Q: What does HSE06 give for La3NbO7 (Cmcm) (applied [001]–[100] shear of +2.4%)?
A: The mean nearest-neighbour (NN) spacing is 2.148 Å, the minimum first-shell coordination distance d_min of O is 1.979 Å and the maximum first-shell bond length around oxygen is 2.447 Å.

Q: What does r2SCAN give for CsCuBr2I (I4/mmm) (in the CsAgBr2I lattice)?
A: The mean nearest-neighbour (NN) spacing is 2.715 Å and the mean distance d_avg of the 6 nearest atoms from the Cu site is 2.789 Å.

Q: What does PBEsol give for Ge2N2O (Cmc2_1) (under uniaxial strain of +2% in the [010] direction, other dimensions fixed)?
A: The mean nearest-neighbour (NN) spacing is 1.792 Å, the minimum first-shell coordination distance d_min of Ge is 1.768 Å and the maximum first-shell bond length around germanium is 1.844 Å.

Task: estimate the r2SCAN result for CoNi2Cu3Sn6 (P3m1) (on the lattice of CoAu2Cu3Sn6).
Answer: mean nearest-neighbour (NN) spacing 2.632 Å and mean distance d_avg of the 8 nearest atoms from the Ni site 2.661 Å

Q: What does r2SCAN+D3(BJ) give for TiTa2VS8 (P2/m) (on the lattice of HfTa2VS8)?
A: The mean nearest-neighbour (NN) spacing is 2.443 Å and the mean distance d_avg of the 6 nearest atoms from the Ti site is 2.447 Å.

Q: What does r2SCAN give for Ga5NP2As2 (R3m) (on the lattice of Al5NP2As2)?
A: The mean nearest-neighbour (NN) spacing is 2.256 Å and the average distance from the Ga site to its first coordination shell is 2.314 Å.

Q: What does PBEsol give for BaMg2LaMn (P4/mmm) (remark: doubtful)?
A: The mean nearest-neighbour (NN) spacing is 2.793 Å and the unit cell dimension c is 4.943 Å.

Q: What does r2SCAN+D3(BJ) give for C6H8Br4Hg2N2 (P-1) (in the C6H8Cl4Hg2N2 lattice)?
A: The mean nearest-neighbour (NN) spacing is 1.520 Å and the average distance from the Br site to its first coordination shell is 2.555 Å.

Task: estimate the r2SCAN result for La3Fe2N6 (I4/mmm) (in the La3V2N6 lattice).
Answer: mean nearest-neighbour (NN) spacing 2.081 Å and mean distance d_avg of the 5 nearest atoms from the Fe site 1.944 Å

Q: What does r2SCAN give for YW4Cu3O12 (Im-3) (in the YCr4Cu3O12 lattice)?
A: The mean nearest-neighbour (NN) spacing is 1.952 Å and the mean distance d_avg of the 6 nearest atoms from the W site is 1.919 Å.

Task: estimate the r2SCAN result for LuSiNO2 (Imma) (on the lattice of LuTiNO2).
Answer: mean nearest-neighbour (NN) spacing 2.023 Å and mean distance d_avg of the 6 nearest atoms from the Si site 1.954 Å

Task: estimate the r2SCAN result for LaAuPb (P6_3mc) (applied [1-100]–[0001] shear of +0.75%).
Answer: mean nearest-neighbour (NN) spacing 2.995 Å, minimum first-shell coordination distance d_min of Au 2.912 Å and maximum first-shell bond length around gold 3.214 Å

Q: What does PBEsol give for CaFe3O4 (Pm-3m) (spins 120° order)?
A: The mean nearest-neighbour (NN) spacing is 2.188 Å.

Q: What does PBEsol give for NaGaCl3Br (P1) (remark: doubtful)?
A: The mean nearest-neighbour (NN) spacing is 2.314 Å.

Q: What does r2SCAN give for In7Te (Fm-3m) (under uniaxial strain of +1.6% in the [111] direction, other dimensions fixed)?
A: The mean nearest-neighbour (NN) spacing is 3.400 Å, the minimum first-shell coordination distance d_min of Te is 3.400 Å and the maximum first-shell bond length around tellurium is 3.437 Å.

Q: What does r2SCAN give for AuCrTe2 (Cm) (in the AgCrTe2 lattice)?
A: The mean nearest-neighbour (NN) spacing is 2.710 Å and the mean distance d_avg of the 5 nearest atoms from the Au site is 2.902 Å.